First-principles data

[DFT-r2SCAN] trigonal SrBiOsO6 (P-31c, #163): electrons per atom (filled shells, Bi 6s) = 1.6, band centre from the Fermi level (filled shells, Bi 6s) = -8.99 eV, electrons per atom (filled shells, Bi 6p) = 1.2, band centre from the Fermi level (filled shells, Bi 6p) = -5.01 eV, electrons per atom (filled shells, Os 5d) = 4.9, band centre from the Fermi level (filled shells, Os 5d) = -5.67 eV
[DFT-r2SCAN] trigonal Zr2Rh3Au (P-3m1, #164): electrons per atom (filled shells, Zr 4d) = 2.9, band centre from the Fermi level (filled shells, Zr 4d) = -3.19 eV, electrons per atom (filled shells, Rh 4d) = 8.4, band centre from the Fermi level (filled shells, Rh 4d) = -2.89 eV, electrons per atom (filled shells, Au 5d) = 9.6, band centre from the Fermi level (filled shells, Au 5d) = -5.11 eV
[r2SCAN+rVV10] monoclinic Tl2SnS2 (P21/c, #14): electrons per atom (filled shells, S 3p) = 4.6, band centre from the valence band top (filled shells, S 3p) = -2.95 eV
[DFT-r2SCAN] SrAg2In6 (P4/mmm): electrons per atom (filled shells, Ag 4d) = 9.8, band centre from the Fermi level (filled shells, Ag 4d) = -5.13 eV, electrons per atom (filled shells, In 5s) = 1.3, band centre from the Fermi level (filled shells, In 5s) = -4.88 eV, electrons per atom (filled shells, In 5p) = 1.9, band centre from the Fermi level (filled shells, In 5p) = -3.37 eV
[DFT-r2SCAN] La2InGe2 (P4/mbm): electrons per atom (filled shells, La 5d) = 2.1, band centre from the Fermi level (filled shells, La 5d) = -2.22 eV, electrons per atom (filled shells, La 4f) = 0.2, band centre from the Fermi level (filled shells, La 4f) = -1.53 eV, electrons per atom (filled shells, In 5s) = 1.2, band centre from the Fermi level (filled shells, In 5s) = -5.20 eV
[DFT-r2SCAN] tetragonal Ti3MoIr2 (P4/mmm, #123): electrons per atom (filled shells, Ti 3d) = 2.8, band centre from the Fermi level (filled shells, Ti 3d) = -2.55 eV, electrons per atom (filled shells, Mo 4d) = 5.5, band centre from the Fermi level (filled shells, Mo 4d) = -1.94 eV, electrons per atom (filled shells, Ir 5d) = 8.0, band centre from the Fermi level (filled shells, Ir 5d) = -3.83 eV
[DFT-r2SCAN] hexagonal Y3AgCd3Ga2 (P-62m, #189): electrons per atom (filled shells, Ga 4s) = 1.3, band centre from the Fermi level (filled shells, Ga 4s) = -6.19 eV, electrons per atom (filled shells, Ga 4p) = 2.9, band centre from the Fermi level (filled shells, Ga 4p) = -1.76 eV
[DFT-r2SCAN] cubic NbMoFe4 (F-43m, #216): electrons per atom (filled shells, Nb 4d) = 4.3, band centre from the Fermi level (filled shells, Nb 4d) = -2.40 eV, electrons per atom (filled shells, Mo 4d) = 5.4, band centre from the Fermi level (filled shells, Mo 4d) = -2.16 eV, electrons per atom (filled shells, Fe 3d) = 6.7, band centre from the Fermi level (filled shells, Fe 3d) = -2.69 eV
[r2SCAN+rVV10] orthorhombic C4H12FNO4Os (Aem2, #39): electrons per atom (filled shells, C 2p) = 3.2, band centre from the valence band top (filled shells, C 2p) = -3.56 eV, electrons per atom (filled shells, O 2p) = 4.6, band centre from the valence band top (filled shells, O 2p) = -2.16 eV, electrons per atom (filled shells, F 2p) = 5.7, band centre from the valence band top (filled shells, F 2p) = -0.83 eV
[DFT-r2SCAN] tetragonal Ca2Pd4CuGa3 (P-4m2, #115): electrons per atom (filled shells, Ga 4p) = 2.4, band centre from the Fermi level (filled shells, Ga 4p) = -2.93 eV
[DFT-r2SCAN] ZrNi (Pnma): electrons per atom (filled shells, Zr 4d) = 3.1, band centre from the Fermi level (filled shells, Zr 4d) = -2.33 eV, electrons per atom (filled shells, Ni 3d) = 8.8, band centre from the Fermi level (filled shells, Ni 3d) = -2.45 eV
[DFT-r2SCAN] orthorhombic WFeP (Pnma, #62): electrons per atom (filled shells, W 5d) = 5.2, band centre from the Fermi level (filled shells, W 5d) = -3.65 eV, electrons per atom (filled shells, Fe 3d) = 7.1, band centre from the Fermi level (filled shells, Fe 3d) = -2.29 eV, electrons per atom (filled shells, P 3p) = 3.5, band centre from the Fermi level (filled shells, P 3p) = -6.30 eV
[DFT-r2SCAN] orthorhombic ZrZnAl (Imma, #74): electrons per atom (filled shells, Zr 4d) = 3.3, band centre from the Fermi level (filled shells, Zr 4d) = -1.54 eV, electrons per atom (filled shells, Zn 3d) = 9.9, band centre from the Fermi level (filled shells, Zn 3d) = -7.44 eV, electrons per atom (filled shells, Al 3p) = 2.8, band centre from the Fermi level (filled shells, Al 3p) = -3.21 eV
[DFT-r2SCAN] cubic PdPtAuIn (F-43m, #216): electrons per atom (filled shells, In 5s) = 1.2, band centre from the Fermi level (filled shells, In 5s) = -6.53 eV, electrons per atom (filled shells, In 5p) = 2.1, band centre from the Fermi level (filled shells, In 5p) = -4.10 eV
[r2SCAN+rVV10] triclinic C10H8ClNO (P-1, #2): electrons per atom (filled shells, C 2p) = 2.7, band centre from the valence band top (filled shells, C 2p) = -4.70 eV, electrons per atom (filled shells, H 1s) = 0.6, band centre from the valence band top (filled shells, H 1s) = -5.40 eV, electrons per atom (filled shells, O 2p) = 4.7, band centre from the valence band top (filled shells, O 2p) = -3.44 eV
[DFT-r2SCAN] ScNiRu2C (P4/mmm): electrons per atom (filled shells, C 2p) = 3.3, band centre from the Fermi level (filled shells, C 2p) = -5.80 eV